DFT results

We ran a dielectric-dependent hybrid with spin–orbit coupling on β-Al1.25In0.5Ga0.25O3/β-Al1.5In0.5O3 on β-Al0.5Ga1.5O3(001) and found that its electron barrier from the first layer into the second is 0.372 eV, its calculated first layer's gap is 5.603 eV and its calculated second layer's gap is 6.140 eV.
We ran r2SCAN with HSE06 band edges on 4H-SiC(000-1) contacted by Au2Pb (remark: this method failed its lab check) and found that its electron barrier is 1.66 eV and its hole barrier is 1.48 eV.
We ran r2SCAN+rVV10 on trigonal TiSe2(0001) grown on trigonal PbSb2O6(11-20) (remark: this method failed a lab check: work of separation) and found that its work of separation is 0.29 J/m².
We ran HSE06 with spin–orbit coupling on the GaPSb (87.5% Sb)/InAs heterojunction on a (001) GaSb substrate and found that its electron barrier from the first layer into the second is -0.768 eV, its hole barrier from the first layer into the second is 0.535 eV, its calculated first layer's gap is 0.495 eV and its calculated second layer's gap is 0.263 eV.
We ran DFT (r2SCAN) on Si(111) contacted by Co2Si, with Sb segregation and found that its interface energy is 0.26 J/m².
We ran r2SCAN+rVV10 with HSE06 band edges on the orthorhombic YScO3(100)/monoclinic Y2MoO6(010) heterojunction and found that its valence offset (film less substrate) is 0.12 eV and its conduction offset (film less substrate) is 3.09 eV.
We ran r2SCAN+rVV10 on P63/mmc Tl(10-10) on I4/mcm SrS2(112) and found that its shortest distance across is 2.96 Å and its interface dipole is 0.50 eV.
When the W(110)–1L-HfSe2 interface is calculated with r2SCAN+rVV10, the unrelaxed work of separation is 1.337 J/m², the spacing is 2.427 Å, the work function of the contact is 4.984 eV and the change of vacuum level on adding the sheet is -0.184 eV.
When the cubic Si(110)/cubic ZnS(110) heterojunction is calculated with r2SCAN+rVV10, the valence offset (film less substrate) is 1.48 eV. Experiment gives the interface of Si with ZnS a valence band offset of 0.7 eV (in size, (111) face).
When rhombohedral PtCoO2(0001) grown on orthorhombic FeSi2(201) is calculated with r2SCAN+rVV10 (remark: this method failed a lab check: work of separation), the work of separation is 5.50 J/m².
We ran r2SCAN+rVV10 on cubic YPd3(110) grown on rhombohedral LiRhO2(10-14) (remark: this method failed a lab check: work of separation) and found that its work of separation is 2.39 J/m².
We ran HSE06 with spin–orbit coupling on the MgSeTe (81.25% Te)/InAlSb (31.25% In) heterojunction on a (110) MgSe0.1875Te0.8125 substrate and found that its hole barrier from the first layer into the second is -1.493 eV, its calculated first layer's gap is 2.877 eV and its calculated second layer's gap is 1.146 eV.
When H-terminated diamond(100) contacted by YGe is calculated with DFT (r2SCAN), the interface energy is 1.07 J/m².
When Ge(110) contacted by Ca2N is calculated with r2SCAN with HSE06 band edges (remark: this method failed its lab check), the electron barrier is 0.74 eV and the hole barrier is -0.08 eV.
We ran HSE06 with r2SCAN's spin-orbit shift on a HfNI/GaS van der Waals heterostructure and found that its calculated lower sheet's gap is 3.297 eV and its calculated upper sheet's gap is 1.367 eV.
When Sc(0001) on LaInO3(001) (orthorhombic perovskite structure) is calculated with r2SCAN+rVV10 with HSE06 band edges (remark: the interface didn't stay intact), the electron barrier is 0.72 eV.
When P4/nmm LaCuOSe(102) on F-43m GaP(100) is calculated with r2SCAN+rVV10, the work of separation is 1.00 J/m², the shortest distance across is 1.90 Å and the interface dipole is -0.98 eV.
When cubic La2Hf2O7(110) grown on cubic TiNiSn(110) is calculated with r2SCAN+rVV10, the work of separation is 1.25 J/m², the shortest distance across is 1.84 Å and the interface dipole is -1.39 eV.
When tetragonal AlInP2(001) [zincblende (100)] grown on TiO2(100) [P42/mnm] is calculated with r2SCAN+rVV10, the work of separation is 0.44 J/m², the shortest distance across is 2.17 Å and the interface dipole is -0.88 eV.
When the tetragonal MgSiAs2(101)/tetragonal AgAlSe2(101) heterojunction, fit 3 is calculated with r2SCAN+rVV10 with dielectric-dependent hybrid r2SCAN band edges (remark: this method missed its lab check), the valence offset (film less substrate) is 0.26 eV and the conduction offset (film less substrate) is -0.54 eV.
We ran r2SCAN+rVV10 on Pnma PbBr2(100) on Pnma SrIn2O4(001) and found that its work of separation is 1.00 J/m², its shortest distance across is 2.18 Å and its interface dipole is 0.83 eV.
When the tetragonal CoF2(100)/SnSe(100) [Pnma] heterojunction is calculated with r2SCAN+rVV10 with HSE06 band edges, the valence offset (film less substrate) is -3.32 eV and the conduction offset (film less substrate) is 0.66 eV.
We ran r2SCAN with HSE06 band edges on InAlAs2(110) contacted by Pd (remark: this method failed a lab check: a barrier's change between two contacts on one III–V crystal; this method failed a lab check: a barrier's change between two nitrides or other such compounds on Si or Ge) and found that its electron barrier is 0.64 eV and its hole barrier is 0.72 eV.
We ran r2SCAN with HSE06 band edges on AlSb(001) contacted by Zn (remark: this method failed a lab check: a barrier's change between two contacts on one III–V crystal; this method failed a lab check: a barrier's change between two nitrides or other such compounds on Si or Ge) and found that its electron barrier is 1.10 eV and its hole barrier is 0.47 eV.